When Re grain-boundary diffusion in bcc Mo, Σ9 (114)/[1-10] symmetric tilt boundary is calculated with DFT (PBEsol) (remark: the same calculation in r2SCAN missed its lab check), the segregation energy from its most stable site in bulk Mo (negative if bound) is -0.53 eV.